Simulation summary

According to r2SCAN meta-GGA, wurtzite AlN alloyed with Mg and W at 6.25% and 2.08% of the cation sites, respectively (stress-free, one quasi-random Al44Mg3WN48 cell) (remark: the same calculation in r2SCAN+rVV10 missed its lab check) has a piezoelectric coupling coefficient k_t^2 of 8.0 %. According to DD-RSH-CAM, Ru on Nb's site in ferroelectric LiNbO3 in R3c has a nearest-neighbour distance d_NN of Ru (neighbour: O), charge -3 of 2.07 angstrom and a Δr(Ru) from the lattice site, q = -3 of 0.20 angstrom. According to LAK, a W vacancy in a stack of amorphous Al2O3 between W(110) electrodes with 6.2 more O per nm² (in the electrode's outer plane at interface 1, at a site bonded to 2 O + 6 W, 8.8×10¹³ per cm²) (remark: one site in one model; includes a wider rearrangement of the stack; only its sign was checked against measurements) has a change in electron barrier height, ΔΦ_B,n (positive = higher EWF) of 0.37 eV. At the r2SCAN-D4//ωB97X-D3(BJ) level, the gas-phase dissociative ionization e⁻ + Ta(NtBu)(NH2) → Ta(NH2) + NtBu⁺ (rearranged) + 2 e⁻ (remark: not checked against measurements) shows a 0 K thermochemical limit for the reaction of 11.66 eV. According to HSE06 on r2SCAN geometries, Te-substituted 3C-SiC (F-43m) at a doping level of 1.5×10²¹ atoms/cm³ (3.12% of Si lattice positions) (periodic array of neutral dopants, at the undoped r2SCAN lattice, site symmetry -43m, no spin-orbit coupling) (remark: not checked against measurements; another form is close in energy, and other methods may prefer it) has a free-electron count per dopant of 2. At the transition-state theory on rev-vdW-DF2//r2SCAN+rVV10 level, the reaction Hf(NO3)4 → Hf(NO3)4* (between the inhibitors) at a full inhibitor layer of acetylacetone (enol) (bound by Hacac → C5H7O2* + ½ H2; 2.5 per nm²) on bare Ru(0001) (1.57 nm² cell, gas at 10 Pa) (remark: not checked against measurements; from a constrained structure, not a true saddle; other bonds change too; the adsorbed precursor is ionized, so this holds only at about one per cell; the inhibitors move aside, over an unknown barrier; the top may be a constrained point on the way into the layer; with estimated vibrations) shows a log10(net TOF / s⁻¹) at 150 °C, without competing reactions of -2.5, a log10(net TOF / s⁻¹) at 250 °C, without competing reactions of -2.4 and a log10(net TOF / s⁻¹) at 350 °C, without competing reactions of -2.3. At the r2SCAN+rVV10//rev-vdW-DF2 level, HCOOH* → HCO* + OH* on Mo(110) precovered with 10.7 O atoms/nm² (1.12 nm² cell) (remark: the same calculation in rev-vdW-DF2 missed its lab check on clean surfaces' barriers; the layer has a lower arrangement that the search missed; the barrier may be far too high, as the path may not begin at the reactant's lowest pose; counts from the reactant's rearranged layer; the top may be too high, as its layer is in a higher form than the reactant's; any barrier to entering the layer is left out) shows an apparent activation barrier, referenced to the gas-phase reactant of -0.51 eV. According to ωB97M-V//ωB97X-D3(BJ), the dissociative attachment process e + SnOBr → O⁻ + SnBr in the gas phase (remark: not checked against measurements) has a 0 K thermochemical limit for the reaction of 1.88 eV. According to r2SCAN meta-GGA, an O atom (bonded to 1 Ga and 2 Zn; 3.52 Å from the defect) at an O vacancy holding one H (charge +1; as H on metal; the missing O was bonded to 4 Zn; nearest metals Zn at 1.8 Å, Zn at 1.9 Å, Zn at 1.9 Å, Zn at 2.7 Å and Ga at 3.8 Å) in gallium zinc oxide (amorphous, 1 Ga per 5 Zn) (remark: such values missed their lab check; a learned potential made the glass) has an oxygen-17 quadrupolar coupling C_Q of -4.30 MHz and an EFG tensor asymmetry of 0.72. According to r2SCAN + SOC + Boltzmann transport with a constant relaxation time, L12 Ir₃Nb (r2SCAN structure) (remark: the same calculation in r2SCAN missed its lab check on Hall coefficients for a constant mean free path) has a normal Hall coefficient at 295 K (low field, negative for n-type conduction) of 3.28 ×10⁻¹⁰ m³/C. At the HSE06 on r2SCAN geometries level, an O atom (neighbours In at 2.11 Å (which has 5 O), In at 2.16 Å (5 O), In at 2.25 Å (5 O), In at 2.37 Å (5 O); 2.83 Å from the defect) at an O vacancy holding one H (charge +1; as H on metal; the missing O was bonded to 4 In; nearest metals In at 2.1 Å, In at 2.2 Å, In at 2.3 Å, In at 3.0 Å and Ga at 3.3 Å) in indium gallium oxide (amorphous, 3 In per 1 Ga) (remark: such values missed their lab check; a learned potential made the glass; the sign means little, as η is near 1) shows an oxygen-17 quadrupolar coupling C_Q of 2.43 MHz and an EFG tensor asymmetry of 0.90. At the HSE06 hybrid DFT level, an O atom (bonded to 1 Al at 1.75 Å, 1 Zr at 2.12 Å and 1 Hf at 2.13 Å; at the interface) in a stack of orthorhombic Hf₀.₅Zr₀.₅O₂(100)/amorphous Al₂O₃ stack (remark: one small model of the interface; the alloy is an ordered stand-in) shows a ground-state O partial charge from intrinsic atomic orbitals of -0.83 e. According to harmonic transition-state theory on rev-vdW-DF2, the surface reaction NiO(acac)(ads) → Ni(acac)(ads) + O(ads) on Ni(111) (acac: acetylacetonate) (remark: this method missed its lab check on barriers) has a decadic logarithm of the forward rate coefficient in s⁻¹ at 200 °C of 9.1, a decadic logarithm of the forward rate coefficient in s⁻¹ at 300 °C of 9.8, a decadic logarithm of the forward rate coefficient in s⁻¹ at 400 °C of 10.2 and a log10 of the reverse rate constant in s⁻¹ at 300 °C, per site at unit coverages of 10.2. According to scalar-relativistic CCSD(T), a single gas-phase pair of neutral Fe and Pb atoms (lowest electronic state found, head-on collision, by centre-of-mass energy) (remark: not checked against measurements; lacks spin-orbit coupling, which matters here) has an internuclear separation at closest approach for E = 1 eV of 2.020 angstrom, an internuclear separation at closest approach for E = 3 eV of 1.897 angstrom and an internuclear separation at closest approach for E = 100 eV of 1.155 angstrom. According to LAK + a wind-force scattering model, a single Pd self-diffusion hop by the vacancy mechanism in Pd₂Si in P-62m (2.85 Å jump with fractional vector 0.26, 0.39, 0.5, from the 3f Pd site to the 3g Pd site) (remark: the same calculation in r2SCAN missed its lab check; the crystal distorts easily, so it may depend on the cell; may depend on the cell's size; another atom leaves its site on the way; its sign is often wrong in transition metals) has a K (= Z*_w·ρ, j ∥ jump direction, negative along the electron flow) of -62 μΩ-cm. According to r2SCAN+rVV10, Zr/h-BN free-standing monolayer with a pentagon-heptagon grain boundary, tilt angle 21.8°, homoelemental B-B bonds (one Zr atom) (where it lands from above, in a periodic sheet of 96 atoms) (remark: the cell has a second, opposite boundary) has a highest occupied eigenvalue aligned to the electrostatic vacuum potential on the atom's side of -3.37 eV and a lowest unoccupied eigenvalue aligned to the electrostatic vacuum potential on the atom's side of -2.58 eV. According to r2SCAN+rVV10//rev-vdW-DF2, NH₃ adlayer on the Si/Ti-terminated Ti₅Si₃(0001) surface (1.44 nm² cell) (remark: not checked against measurements; run without spin, with rev-vdW-DF2's change with spin added; the program warned about an electronic state) has an average binding energy per adsorbate at 0.7 per nm², with negative meaning bound of -1.37 eV, an average binding energy per adsorbate at 2.8 per nm², with negative meaning bound of -1.20 eV, an average binding energy per adsorbate at 4.2 per nm², with negative meaning bound of -1.10 eV and an average binding energy per adsorbate at 5.6 per nm², with negative meaning bound of -0.99 eV. According to HSE06 + a hydrogenic model with r2SCAN's band mass, lithium in an interstitial position (Liᵢ) in ordered Ge₀.₂₅Si₀.₇₅ in P-4m2 (an ordered alloy) (remark: a lower state may be missing; this method missed its lab check) has a charge-state transition level (0/+) referenced to the VBM of 0.90 eV and a charge-state transition level (0/+) under the CBM of 0.03 eV. According to ωB97M-V//r2SCAN+rVV10, Br₂ on F-terminated monoclinic HfO₂(-111), 18.3 F per nm² (coverage 0.76 per nm², intact) (remark: not checked against measurements; the surface is metastable, as it has a lower form) has an adsorption energy, defined as E(adsorbate/surface) − E(surface) − E(free adsorbate) of -0.44 eV. At the PBE0-D3(BJ) level, the gas-phase reaction Zr(CH2tBu)Cl3 → ZrCl3 + CH2tBu (remark: not checked against measurements) shows a BDE at 298 K of 275.7 kJ mol⁻¹ and a ΔS_rxn at 298 K and 1 bar of 186 J/(mol K). According to ωB97X-D3(BJ), gaseous GeCl2(NHMe2)⁻ (doublet, in loosely held pieces, anion of: dichloro(dimethylamine)germanium) has a zero point energy (ZPE) of 2.645 eV. According to HSE06 on r2SCAN geometries, a Ga atom (bonded to 4 O; 3.91 Å from the defect) at interstitial H (charge -1; as H on metal; nearest metals Zn at 1.7 Å, In at 1.9 Å, Ga at 2.9 Å, Zn at 3.4 Å and Zn at 3.5 Å) in amorphous In-Ga-Zn-O (In:Ga:Zn = 1:1:2) (remark: such values missed their lab check; a learned potential made the glass; usually not the lowest form at this charge) has a ⁷¹Ga quadrupole coupling C_Q (eQV_zz/h) of 25.8 MHz. According to r2SCAN meta-GGA, a Ga atom (with a share of the trapped electrons; neighbours O at 1.86, 1.89 and 1.91 Å; nearest metal Ga at 2.53 Å; 1.38 Å from the defect) at an O vacancy (charge 0; the missing O was bonded to 2 Ga and 1 Zn; nearest metals Ga at 1.4 Å, Ga at 1.5 Å, Zn at 2.8 Å, In at 2.9 Å and In at 3.4 Å) in amorphous InGaZnO4 (remark: not checked against measurements; a learned potential made the glass; includes a lasting rearrangement of the glass; with the core hole its sign may differ) has a Ga 1s XPS binding energy shift (initial-state approximation) referenced to the mean of all Ga sites in the defect-free film of -0.04 eV and an initial-state Ga 1s core-level shift (CLS) from the same atom's binding energy in the pristine structure of 0.33 eV. At the transition-state theory on rev-vdW-DF2//r2SCAN+rVV10 level, the reaction SiH2Cl2(g) → SiHCl2* + H* (dissociative adsorption) at the two atoms of one dimer (bare Si and bare Si) on clean Ge(001)-2×1, with its top layer of Si (2.56 nm² cell) (remark: r2SCAN+rVV10 missed its lab check on barriers) shows a log₁₀ of the rate of crossing the barrier from the gas, per free site, in s⁻¹, at p = 1 Torr and T = 300 °C of 1.8, a log₁₀ of the rate of crossing the barrier from the gas, per free site, in s⁻¹, at p = 1 Torr and T = 400 °C of 1.7, a log₁₀ of the rate of crossing the barrier from the gas, per free site, in s⁻¹, at p = 1 Torr and T = 500 °C of 1.7, a log10[k(300 °C)/s⁻¹], starting from the adsorbed state of 10.3, a log10[k(400 °C)/s⁻¹], starting from the adsorbed state of 10.6 and a log10[k(500 °C)/s⁻¹], starting from the adsorbed state of 10.8. According to optB88-vdW//rev-vdW-DF2, the reaction Ta(NH3)F3* → TaF3* + NH3* on N-terminated ε-TaN(10-11) (remark: the same calculation in rev-vdW-DF2 missed its lab check) has a forward barrier E_a,fwd, referenced to the adsorbed reactant of 0.36 eV. At the r2SCAN+rVV10 with HSE06 band edges level, a tin atom occupying an antimony lattice site (Sn_Sb) in InSb (with the pure elements as reservoirs) (remark: an unsure finite-size correction; not checked against measurements) shows a formation energy with the Fermi level at midgap of 0.94 eV and a thermodynamically stable charge state at E_F = E_VBM + E_g/2 of -1 e. At the r2SCAN with half a core hole level, the mean spectrum of 8 random O atoms in amorphous In-Ga-Zn-O (In:Ga:Zn = 5:1:6) (defect-free, quenched sample 1, 1 eV broadening, energy scale calibrated to ZnO's measured peak) (remark: not checked against measurements; a learned potential made the glass) shows a X-ray absorption cross-section σ at O K-edge peak 1 of 2 of 0.98 Mb and an O K-edge absorption cross section at the 2nd of 2 peaks of 1.00 Mb. According to rev-vdW-DF2 on r2SCAN+rVV10 geometries, one HF molecule in C₉₆H₅₄ model of a-C:H at 36 at% H (remark: not checked against measurements; the glass is a bond-switching model) has a median over 5 cells of the minimum solution energy (relative to the free gas, negative if bound) of -0.50 eV. According to HISS, a C vacancy near the interface of SiO2 on 4H-SiC(11-20) (0.8 Å into the 4H-SiC from interface 2, at a site bonded to 1 O + 3 Si) (remark: one site in one model; one charge is only metastable; the same calculation in HSE06 missed its lab check) has a (-1/-2) charge transition level above the VBM of 4H-SiC of 4.20 eV. At the r2SCAN meta-GGA level, the asymmetric 91° grain boundary (9 -1 2)/(0 1 -5) in C11b MoSi2 (remark: not checked against measurements) shows a grain-boundary energy γ_GB of 2.23 J/m2. According to B2GP-PLYP-D3(BJ)//ωB97X-D3(BJ), the reaction RhH(CO)₃(g) + e⁻ → RhH(CO)₂⁻(g) + CO⁺(g) + e⁻ (remark: not checked against measurements) has a 0 K thermochemical limit for the reaction of 14.22 eV. At the HISS level, an O vacancy filled by one H in amorphous In-Ga-Zn oxide, In:Ga:Zn atomic ratio 3:2:1 (mean over sites) (remark: a learned potential made the glass; not checked against measurements; leaves out sites that trap nothing, so probably too deep for the whole film; some of its traps are shallow in r2SCAN, and may ionise in a larger cell) shows a charge-state transition level (-/+) under the CBM of -0.46 eV and a trap depth below E_C of the (+1/-1) level, after any downhill migration hop in each charge state of -0.50 eV.